Calculated properties

| formula | space group | system | functional | remark | result |
|---|---|---|---|---|---|
| monoclinic HfO2 | P21/c | Ti on Hf's site next to interstitial N | PBE0 | Ti_Hf–N_i(-3) can rearrange into a lower defect; Ti_Hf–N_i can rearrange into a lower defect | transition level ε(1-/3-) measured from the VBM 3.98 eV |
| monoclinic InAlTe3 | Cc, no. 9 | point defect Mg_Al, at the chemical potential limit most favorable to the defect | r2SCAN+rVV10 with HSE06 band edges | - | charge-state 0 formation energy (E_F at the VB maximum) 1.03 eV; charge-state -1 formation energy (E_F at the VB maximum) 1.11 eV |
| orthorhombic UTeO5 | Pbcm, no. 57 | - | r2SCAN+rVV10 | - | exfoliation energy 44.7 meV/Å²; exfoliation energy per atom 126 meV per atom; exfoliation energy E_exf with the layer frozen at its bulk geometry 56.9 meV/Å²; monolayer E_vac − E_VBM 6.96 eV |
| orthorhombic LaYbSe3(0 1 0) | Cmcm, no. 63 | outermost layer a half-occupied layer of La, subsurface 2 Se | r2SCAN+rVV10 | - | scalar surface stress ½ Tr f (positive if tensile) -0.5 N/m |
| cubic Li2PtIn(1 1 1) | F-43m, no. 216 | outermost layer Li, subsurface In and, on the other side, outermost layer Li, subsurface Pt | DFT (r2SCAN) | - | surface energy averaged over both terminations 0.80 J/m2; mean direction-averaged surface stress (tensile positive) -0.3 N/m |
| cubic Ba6ZrO8(1 1 1) | Fm-3m, no. 225 | outermost layer a half-occupied layer of Ba, subsurface O, from the bulk band edges | hybrid DFT (HSE06) | - | electron affinity χ -1.4 eV |
| tetragonal tungsten bronze Ba3Ta5O15(1 0 0) | - | outermost layer O (out of TaO2), subsurface TaO (out of TaO2) and Ba | DFT (r2SCAN) | - | vacuum work function 2.7 eV |
| orthorhombic SrSnO3 | Pnma, no. 62 | point defect V_O, 4c (0.49, 0.25, 0.57) | r2SCAN with HSE06 band edges | further charges may be stable | full width at half maximum of the emission band at 300 K for hole capture at charge +1 0.60 eV |
| B19 TiPd(1 0 1) | Pmma, no. 51 | outermost layer Pd, subsurface Pd | DFT (r2SCAN) | - | vacuum work function 4.4 eV |
| SrAlGe | P-6m2 | (0001) surface, ending in Sr over AlGe | DFT (r2SCAN) | - | vacuum work function 3.0 eV |
| monoclinic Y4As2TeSe(1 0 -1) | P2/m, no. 10 | outermost layer Y, subsurface AsSe and, on the other side, outermost layer Y2AsTe, subsurface Y | r2SCAN+rVV10 | - | surface energy averaged over both terminations 0.79 J/m2; mean direction-averaged surface stress (tensile positive) 1.5 N/m |
| orthorhombic Mg4Te3S | Pmn21, no. 31 | point defect Tb_Mg, crystallographic site 4b, atomic coordinates (0.23, 0.68, 0.0) | r2SCAN+rVV10 with HSE06 band edges | further charges may be stable | zero-phonon transition energy for hole capture by the q = 0 defect 2.62 eV; lattice relaxation energy for hole capture by the 0 charge state 0.28 eV; mean phonon energy E_ph for capture of a hole by the 0 charge state 27 meV; lower limit on the Huang–Rhys factor for hole capture by a center of charge 0 10.5; classical energy barrier for hole capture by multiphonon emission at charge 0 4.87 eV; emission maximum assuming radiative hole capture by a center of charge 0 2.34 eV |
| tetragonal MnSn2(1 0 0) | I4/mcm, no. 140 | outermost layer Sn, subsurface Mn | DFT (r2SCAN) | - | vacuum work function 4.3 eV |
| monoclinic Sr2InAl3(2 0 -1) | Cm, no. 8 | outermost layer Sr, subsurface Al and In | DFT (r2SCAN) | - | vacuum work function 2.8 eV |
| monoclinic ZrPN3(2 2 -1) | C2/c, no. 15 | outermost layer 2 N, subsurface N, from the bulk band edges | hybrid DFT (HSE06) | - | electron affinity χ 3.8 eV |
| Sr2GeO4 | Fddd | (001) surface, ending in 2 O over Sr2Ge | DFT (r2SCAN) | - | out-of-plane displacement of outer oxygen atoms (positive away from the slab centre) -0.14 Å |
| orthorhombic MgZnO2 | Pmc21, no. 26 | point defect F_O, Wyckoff site 2a, (x, y, z) = (0, 0.16, 0.62), atomic chemical potentials minimizing the defect formation energy | r2SCAN with HSE06 band edges | - | charge-state +1 formation energy (E_F at the VB maximum) -2.21 eV; charge-state 0 formation energy (E_F at the VB maximum) 1.56 eV |
| α-Al2O3 | - | Zn_Al-N_O associate | hybrid DFT (HSE06) | N_O–Zn_Al(+4) may not be converged; N_O(+4) may not be converged | complex binding energy for Fermi energy at the valence band edge (energy released on pairing) 1.49 eV |
| double perovskite Ba2NiMoO6 | Fm-3m | (111) surface, ending in half a plane of Ni over BaO3 | r2SCAN+U | - | filled surface-state position with respect to the VB maximum 0.32 eV; bulk CBM minus lowest unoccupied surface-state energy 0.27 eV; scalar surface stress ½ Tr f (positive if tensile) -0.8 N/m |
| rhombohedral SrNb2O3(PO4)2(0001) | R-3m, no. 166 | outermost layer a half-occupied layer of Sr, subsurface O, from the bulk band edges | hybrid DFT (HSE06) | - | ionisation energy 6.4 eV |
| monoclinic MgWO4(0 0 1) | P2/c, no. 13 | outermost layer O, subsurface O and MgW | DFT (r2SCAN) | - | scalar surface stress ½ Tr f (positive if tensile) 1.2 N/m |
| C6H4Ag2N2O5 | P21/c | F on O's site, site 4e at 0.18 0.52 0.25, in equilibrium with the phases into which the crystal would decompose | r2SCAN+rVV10 with HSE06 band edges | further charges may be stable | defect formation energy with E_F halfway between the VBM and CBM 1.09 eV |
| Nd(ClO4)3 | P63/m | (11-20) surface, ending in O over 2 O, half a plane of Cl2O2, 2 O, Cl, 2 O and Cl, from the bulk band edges | hybrid DFT (HSE06) | 4f levels left out | electron affinity χ 3.2 eV |
| ZnO | - | point defect Li_i | hybrid DFT (HSE06) | - | net spin moment at charge +1 0 Bohr magnetons |